Simulation summary

| compound | space group | functional | remark | ΔHf [eV atom⁻¹] |
|---|---|---|---|---|
| CoMnCTe | Pmn21 | optB86b-vdW | doubtful: it includes the strain energy of another functional's geometry | 0.21 |
| Cr2 In1 | I4/mmm | r2SCAN | - | 0.44 |
| Sr3ZrHf2O9 | P4/mmm | SevenNet-0 (machine-learned potential) | - | -3.34 |
| Ag1 Au1 Sn2 | P-3m1 | PBEsol | doubtful: it includes the strain energy of another functional's geometry | -0.12 |
| ordered Ge0.5Si0.5O2 | R-3m | LAK | doubtful: it includes the strain energy of another functional's geometry | -2.33 |
| Al1 Co2 Mo1 | Fm-3m | r²SCAN+rVV10 | doubtful | -0.24 |
| KSc2AgTe4 | P2/m | PBE | doubtful: it includes the strain energy of another functional's geometry | -0.98 |
| Bi1 O6 Sc1 Sr2 | P4/mmm | LAK | doubtful: it includes the strain energy of another functional's geometry | -2.60 |